At the HSE06 level, Ba2AlTaO6 (space group Fm-3m) shows a calculated VBM–CBM gap of 5.18 eV. At the HSE06 level, LiSn2O3(OH)3 (space group Pnma) shows a calculated VBM–CBM gap of 4.76 eV. At the HSE06 level, triclinic Ba<sub>5</sub>Mo<sub>4</sub>SbO<sub>8</sub>F<sub>21</sub> (space group P1, no. 1) shows a calculated VBM–CBM gap of 3.68 eV. According to HSE06, monoclinic Rb<sub>3</sub>BO<sub>3</sub> (space group P2<sub>1</sub>/c, no. 14) has a calculated VBM–CBM gap of 4.19 eV. At the DD-r2SCANH with spin-orbit coupling level, monoclinic Zn<sub>3</sub>Ge<sub>5</sub>Re<sub>4</sub>O<sub>6</sub>N<sub>10</sub> (space group Cm, no. 8) shows a calculated VBM–CBM gap of 2.68 eV. At the HSE06 level, Mn2HfO6 (space group P-31m) shows a calculated VBM–CBM gap of 3.63 eV. At the PBE0 level, monoclinic Mg<sub>20</sub>PdZr<sub>9</sub>O<sub>40</sub> (space group C2/m, no. 12) shows a calculated VBM–CBM gap of 4.55 eV. At the r²SCAN level, tetragonal SrIr<sub>2</sub>BeB (space group P4/mmm, no. 123) shows a calculated VBM–CBM gap of 0.00 eV.